First-principles data

compound, system, method, remark, result
MoO2I* dissociation to MoOI* + O* over the hexagonal MoSi2(10-11) surface with Si termination, -, rev-vdW-DF2, "this method missed its lab check; no saddle, as the path falls straight to the products", energy of the highest point on the proposed path relative to the adsorbed reactant 0.88 eV
TiBr2(a) → TiBr(a) + Br(a) step on the C49-TiSi2(021) slab terminated by Si (bulk cell with a < c < b), -, optB88-vdW//rev-vdW-DF2, this method puts whole depositions too far uphill, ΔrE for separately adsorbed species -0.31 eV
gas-phase dissociation AlMe(NHtBu) → AlMe + NHtBu, -, PBE0-D3(BJ)//ωB97X-D3(BJ), not checked against measurements, BDE(0 K) 2.75 eV
"TiN(111), with a full layer of F in the places of the next N", -, rev-vdW-DF2, an idealized termination, work function Φ 4.67 eV
bare amorphous HfO2 surface, "ligand transfer O* + NbF5 → O-NbF4* + F*, which hands F to a top Hf atom (originally bonded to 5 O), 1.19 nm² supercell", r²SCAN+rVV10, one patch of a glass that a learned potential made, ZPVE correction to the saddle-point energy relative to isolated reactants 0.04 eV; ZPE(product) − ZPE(separated reactants) 0.04 eV
"O_i defect in amorphous In-Ga-Zn oxide, cation ratio In:Ga:Zn = 4:1:1", "EF = Ec, μ = ½E(O2), O_a–O_b peroxo species when q = 0, r(O_a–In) = 2.10, 2.37 Å, r(O_b–In) = 2.23, 2.28 Å", r²SCAN, "a learned potential made the glass; not checked against measurements, and a related check on crystals missed; one site in one model", formation energy in charge state 0 0.45 eV; formation energy in charge state -2 -1.22 eV
Rh(CH2CHCH2)(CO)2_ads on rhodium (111), -, r²SCAN+rVV10//rev-vdW-DF2, the same calculation in rev-vdW-DF2 missed its lab check on binding energies; the slab's lower magnetic state isn't used, "adsorption Gibbs free energy ΔG_ads(T, p) at T = 200 °C and p = 10 Pa, harmonic approximation -2.34 eV; adsorption Gibbs free energy ΔG_ads(T, p) at T = 300 °C and p = 10 Pa, harmonic approximation -2.05 eV; adsorption Gibbs free energy ΔG_ads(T, p) at T = 400 °C and p = 10 Pa, harmonic approximation -1.76 eV"
the aqueous cleavage of the Si-O bond of Si(OSiH3)2(CH3)-OSiH3 (a cluster model of a low-k organosilicate) by water (helped by H2PO4⁻), "3 further explicit waters, etchant at 1 mol/L, associative path", ωB97M-V/SMD//B3LYP-D4, "this method missed its lab check; in ωB97M-V/SMD it lies below a neighboring minimum, so is no barrier from that side", Gibbs free energy change from the isolated reactants to the second transition state (hydrogen transfer) at 25 °C 75.4 kJ/mol
gas-phase proton-transfer reaction MoO2F2 + CH3OH → MoO2(CH3O)F + HF, -, transition-state theory with Eckart tunneling on ωB97M-V//ωB97X-D3(BJ), this method missed its lab check on rates, base-10 logarithm of the high-pressure-limit probability of reaction per collision at 100 °C -6.5; base-10 logarithm of the high-pressure-limit probability of reaction per collision at 200 °C -6.2; base-10 logarithm of the high-pressure-limit probability of reaction per collision at 300 °C -6.0; base-10 logarithm of the high-pressure-limit probability of reaction per collision at 400 °C -5.9
SiO2 on Si0.75Ge0.25(001) pseudomorphic to Si, "Si dangling bond (backed by two Si and one Ge, a centre of the Pb family) near the interface, 0.9 Å into the Si0.75Ge0.25 from interface 1, total charge 0, reaction: Si-H + HF → Si-F + H2", r²SCAN, one path at one site in one model; not checked against measurements, E_rel of the initial state (ref. charge-neutral passivated site alone and free HF) -0.34 eV; energy of the transition state with respect to a lone neutral passivated site and a free HF molecule 1.18 eV; reaction energy at infinite separation of reactants and products -0.98 eV
H2O on the Ni/Si-terminated NiSi(010) surface (b < a < c setting), -, rev-vdW-DF2, this method missed its lab check on binding energies, "adsorption Gibbs free energy ΔG_ads(T, p) at T = 200 °C and p = 10 Pa, harmonic approximation 0.53 eV; adsorption Gibbs free energy ΔG_ads(T, p) at T = 300 °C and p = 10 Pa, harmonic approximation 0.76 eV; adsorption Gibbs free energy ΔG_ads(T, p) at T = 400 °C and p = 10 Pa, harmonic approximation 0.99 eV"
a-SiO2 with a surface OH coverage of 4.1 per nm², "HfCl4 adsorbed on a full inhibitor layer of acetic acid (bound by AcOH + OH* → C2H3O2* + H2O; 3.4 per nm²), less one molecule per cell,, surface cell area 1.45 nm²", transition-state theory on rev-vdW-DF2//r²SCAN+rVV10, not checked against measurements; one patch of a glass that a learned potential made; the slab has a lower form; with estimated vibrations, kB T² d ln k_des/dT for molecular desorption at 250 °C 1.00 eV; base-10 logarithm of the rate constant for desorption of the intact molecule in s⁻¹ at 150 °C 5.7; base-10 logarithm of the rate constant for desorption of the intact molecule in s⁻¹ at 250 °C 8.0; base-10 logarithm of the rate constant for desorption of the intact molecule in s⁻¹ at 350 °C 9.6
short-circuited TiN(111)/Hf0.5Zr0.5O2(001)/TiN(111) capacitor with a polar Pca2_1 film and Ti-terminated electrodes, "abrupt-interface monodomain model, ordered alloy 8 cation planes thick, TiN (rock salt) epitaxially strained to the film, P vs. cubic fluorite, added O coverage of 1/6 per outermost cation at the upper interface, P toward the upper interface", RPBE on r²SCAN+rVV10 geometries, not checked against measurements; sensitive to spin, normal component of the electric field within the film (negative if directed against the polarisation) 0.0 MV/cm
pristine Cu(111), "ordered monolayer of the thiol C11H22S (R-SH → RS* + ½ H2, R = undec-10-enyl), coverage 3.64 molecules nm⁻², 1 per surface cell", rev-vdW-DF2, this kind of calculation missed its lab check; without the metal adatoms that real thiolates bind; such tilts were far too large, chain tilt with respect to the substrate normal 53 °
the gas-phase reaction PH2(NEtMe) → PH3 + MeN=CHMe, -, ωB97M(2)//PBE0-D3(BJ), not checked against measurements, enthalpy of activation at 298 K (one step) 338.9 kJ/mol
H adatom overlayer on Ru(0001), supercell area of 1.02 nm², r²SCAN+rVV10//rev-vdW-DF2, -, "adlayer formation energy per adsorbate at 1.0/nm², with gas-phase H2 as the reference state -0.73 eV; adlayer formation energy per adsorbate at 3.9/nm², with gas-phase H2 as the reference state -0.73 eV; adlayer formation energy per adsorbate at 7.9/nm², with gas-phase H2 as the reference state -0.69 eV; adlayer formation energy per adsorbate at 9.8/nm², with gas-phase H2 as the reference state -0.69 eV; adlayer formation energy per adsorbate at 11.8/nm², with gas-phase H2 as the reference state -0.68 eV; adlayer formation energy per adsorbate at 13.8/nm², with gas-phase H2 as the reference state -0.67 eV"